DFT results

At the r²SCAN level, trigonal ordered PbSe0.5Te0.5 (P3m1, No. 156) shows an energy of formation of -0.44 eV/atom.
According to PET-OMAD-S (machine-learned potential), rhombohedral HgPbSTe (R3m, No. 160) has an energy of formation of -0.13 eV/atom.